formula & space group & system & theory & result \\
\hline
Na2NiSnO4 & C2/m & temperature: 300 & r²SCAN+U & 4-phonon to total scattering rate ratio τ$_{4ph}$⁻¹/τ$_{tot}$⁻¹ for heat-carrying modes (phonon BTE, r2SCAN+U, 300 K) 4.4 %; mean free path at which the normalized cumulative κ$_{ph}$ reaches 0.5 at 300 K in r²SCAN+U BTE calculations 35.9 nm \\
BaCr$_{2}$VO$_{6}$ & Cmc2$_{1}$ & temperature: 300 & r²SCAN+U & 4-phonon to total scattering rate ratio τ$_{4ph}$⁻¹/τ$_{tot}$⁻¹ for heat-carrying modes (phonon BTE, r2SCAN+U, 300 K) 4.2 %; mean free path at which the normalized cumulative κ$_{ph}$ reaches 0.5 at 300 K in r²SCAN+U BTE calculations 14.7 nm \\
Cu$_{2}$CdO$_{4}$ & I4$_{1}$/a & - & r²SCAN+U & 4-phonon to total scattering rate ratio τ$_{4ph}$⁻¹/τ$_{tot}$⁻¹ for heat-carrying modes (phonon BTE, r2SCAN+U, 300 K) 5.6 % \\
CuBeO2 & P42/mmc & temperature: 300 & r²SCAN+U & 4-phonon to total scattering rate ratio τ$_{4ph}$⁻¹/τ$_{tot}$⁻¹ for heat-carrying modes (phonon BTE, r2SCAN+U, 300 K) 4.0 %; mean free path at which the normalized cumulative κ$_{ph}$ reaches 0.5 at 300 K in r²SCAN+U BTE calculations 67.9 nm; gain in phonon thermal conductivity at 300 K with a single isotope per element (r2SCAN with a Hubbard U) 4.9 % \\
CsMnCrF7 & C2 & temperature: 300 & r²SCAN+U & 4-phonon to total scattering rate ratio τ$_{4ph}$⁻¹/τ$_{tot}$⁻¹ for heat-carrying modes (phonon BTE, r2SCAN+U, 300 K) 13.3 %; mean free path at which the normalized cumulative κ$_{ph}$ reaches 0.5 at 300 K in r²SCAN+U BTE calculations 2.5 nm \\
Ba$_{7}$Ca$_{2}$Mn$_{5}$O$_{20}$ & C2 & temperature: 300 & r²SCAN+U & 4-phonon to total scattering rate ratio τ$_{4ph}$⁻¹/τ$_{tot}$⁻¹ for heat-carrying modes (phonon BTE, r2SCAN+U, 300 K) 25.3 %; mean free path at which the normalized cumulative κ$_{ph}$ reaches 0.5 at 300 K in r²SCAN+U BTE calculations 1.6 nm \\
NiPtRh$_{2}$O$_{6}$ & R3 & temperature: 300 & r²SCAN+U & 4-phonon to total scattering rate ratio τ$_{4ph}$⁻¹/τ$_{tot}$⁻¹ for heat-carrying modes (phonon BTE, r2SCAN+U, 300 K) 2.3 %; mean free path at which the normalized cumulative κ$_{ph}$ reaches 0.5 at 300 K in r²SCAN+U BTE calculations 183.4 nm \\
Ni$_{2}$FeF$_{6}$ & P4$_{2}$/mnm & temperature: 300 & r²SCAN+U & 4-phonon to total scattering rate ratio τ$_{4ph}$⁻¹/τ$_{tot}$⁻¹ for heat-carrying modes (phonon BTE, r2SCAN+U, 300 K) 9.7 %; mean free path at which the normalized cumulative κ$_{ph}$ reaches 0.5 at 300 K in r²SCAN+U BTE calculations 23.2 nm \\
BaCu14O8 & Pban & - & r²SCAN+U & 4-phonon to total scattering rate ratio τ$_{4ph}$⁻¹/τ$_{tot}$⁻¹ for heat-carrying modes (phonon BTE, r2SCAN+U, 300 K) 19.7 % \\
FeAl(BO3)2 & R-3 & temperature: 300, grain: 20 & r²SCAN+U & 4-phonon to total scattering rate ratio τ$_{4ph}$⁻¹/τ$_{tot}$⁻¹ for heat-carrying modes (phonon BTE, r2SCAN+U, 300 K) 3.0 %; mean free path at which the normalized cumulative κ$_{ph}$ reaches 0.5 at 300 K in r²SCAN+U BTE calculations 46.1 nm \\
MgCo$_{2}$MnO$_{6}$ & R3 & temperature: 300 & r²SCAN+U & 4-phonon to total scattering rate ratio τ$_{4ph}$⁻¹/τ$_{tot}$⁻¹ for heat-carrying modes (phonon BTE, r2SCAN+U, 300 K) 1.6 %; mean free path at which the normalized cumulative κ$_{ph}$ reaches 0.5 at 300 K in r²SCAN+U BTE calculations 84.5 nm \\
MgNiO2 & R-3m & temperature: 300 & r²SCAN+U & 4-phonon to total scattering rate ratio τ$_{4ph}$⁻¹/τ$_{tot}$⁻¹ for heat-carrying modes (phonon BTE, r2SCAN+U, 300 K) 6.0 %; mean free path at which the normalized cumulative κ$_{ph}$ reaches 0.5 at 300 K in r²SCAN+U BTE calculations 47.0 nm; gain in phonon thermal conductivity at 300 K with a single isotope per element (r2SCAN with a Hubbard U) 6.1 % \\
KCuO$_{2}$ & P4/mbm & - & r²SCAN+U & 4-phonon to total scattering rate ratio τ$_{4ph}$⁻¹/τ$_{tot}$⁻¹ for heat-carrying modes (phonon BTE, r2SCAN+U, 300 K) 19.2 % \\
Mg$_{4}$VO$_{5}$ & R$\bar{3}$m & temperature: 300 & r²SCAN+U & 4-phonon to total scattering rate ratio τ$_{4ph}$⁻¹/τ$_{tot}$⁻¹ for heat-carrying modes (phonon BTE, r2SCAN+U, 300 K) 15.3 %; mean free path at which the normalized cumulative κ$_{ph}$ reaches 0.5 at 300 K in r²SCAN+U BTE calculations 22.5 nm; gain in phonon thermal conductivity at 300 K with a single isotope per element (r2SCAN with a Hubbard U) 9.9 % \\
Mg$_{2}$FeF$_{6}$ & P4$_{2}$/mnm & temperature: 300 & r²SCAN+U & 4-phonon to total scattering rate ratio τ$_{4ph}$⁻¹/τ$_{tot}$⁻¹ for heat-carrying modes (phonon BTE, r2SCAN+U, 300 K) 9.4 %; mean free path at which the normalized cumulative κ$_{ph}$ reaches 0.5 at 300 K in r²SCAN+U BTE calculations 20.9 nm \\
Mo$_{2}$O$_{3}$ & R$\bar{3}$c & temperature: 300 & r²SCAN+U & 4-phonon to total scattering rate ratio τ$_{4ph}$⁻¹/τ$_{tot}$⁻¹ for heat-carrying modes (phonon BTE, r2SCAN+U, 300 K) 2.1 %; mean free path at which the normalized cumulative κ$_{ph}$ reaches 0.5 at 300 K in r²SCAN+U BTE calculations 103.9 nm \\
CoCr(BO$_{3}$)$_{2}$ & R$\bar{3}$ & temperature: 300 & r²SCAN+U & 4-phonon to total scattering rate ratio τ$_{4ph}$⁻¹/τ$_{tot}$⁻¹ for heat-carrying modes (phonon BTE, r2SCAN+U, 300 K) 2.3 %; mean free path at which the normalized cumulative κ$_{ph}$ reaches 0.5 at 300 K in r²SCAN+U BTE calculations 78.2 nm \\
NiMn(BO3)2 & R-3 & temperature: 300 & r²SCAN+U & 4-phonon to total scattering rate ratio τ$_{4ph}$⁻¹/τ$_{tot}$⁻¹ for heat-carrying modes (phonon BTE, r2SCAN+U, 300 K) 3.0 %; mean free path at which the normalized cumulative κ$_{ph}$ reaches 0.5 at 300 K in r²SCAN+U BTE calculations 60.7 nm \\
alpha-Cr$_{2}$O$_{3}$ & - & temperature: 300, grain: 20 & r²SCAN+U & 4-phonon to total scattering rate ratio τ$_{4ph}$⁻¹/τ$_{tot}$⁻¹ for heat-carrying modes (phonon BTE, r2SCAN+U, 300 K) 1.8 %; mean free path at which the normalized cumulative κ$_{ph}$ reaches 0.5 at 300 K in r²SCAN+U BTE calculations 121.1 nm \\
Na$_{5}$NiO$_{4}$ & Pbca & temperature: 300 & r²SCAN+U & 4-phonon to total scattering rate ratio τ$_{4ph}$⁻¹/τ$_{tot}$⁻¹ for heat-carrying modes (phonon BTE, r2SCAN+U, 300 K) 8.0 %; mean free path at which the normalized cumulative κ$_{ph}$ reaches 0.5 at 300 K in r²SCAN+U BTE calculations 18.9 nm \\
CuO & P42/m & temperature: 300, grain: 50 & r²SCAN+U & 4-phonon to total scattering rate ratio τ$_{4ph}$⁻¹/τ$_{tot}$⁻¹ for heat-carrying modes (phonon BTE, r2SCAN+U, 300 K) 4.0 %; mean free path at which the normalized cumulative κ$_{ph}$ reaches 0.5 at 300 K in r²SCAN+U BTE calculations 106.3 nm; normalised phonon thermal conductivity κ$_{ph}$/κ$_{ph}$,bulk at grain size d = 50 nm and T = 300 K (r2SCAN+U) 41 % \\
WMo2O6 & P-31m & temperature: 300 & r²SCAN+U & 4-phonon to total scattering rate ratio τ$_{4ph}$⁻¹/τ$_{tot}$⁻¹ for heat-carrying modes (phonon BTE, r2SCAN+U, 300 K) 2.1 %; mean free path at which the normalized cumulative κ$_{ph}$ reaches 0.5 at 300 K in r²SCAN+U BTE calculations 111.0 nm \\
LuVWO6 & Pna21 & temperature: 300 & r²SCAN+U & 4-phonon to total scattering rate ratio τ$_{4ph}$⁻¹/τ$_{tot}$⁻¹ for heat-carrying modes (phonon BTE, r2SCAN+U, 300 K) 2.9 %; mean free path at which the normalized cumulative κ$_{ph}$ reaches 0.5 at 300 K in r²SCAN+U BTE calculations 55.4 nm \\
CuPtO$_{2}$ & Pmna & temperature: 300 & r²SCAN+U & 4-phonon to total scattering rate ratio τ$_{4ph}$⁻¹/τ$_{tot}$⁻¹ for heat-carrying modes (phonon BTE, r2SCAN+U, 300 K) 14.3 %; mean free path at which the normalized cumulative κ$_{ph}$ reaches 0.5 at 300 K in r²SCAN+U BTE calculations 191.9 nm; gain in phonon thermal conductivity at 300 K with a single isotope per element (r2SCAN with a Hubbard U) 2.4 % \\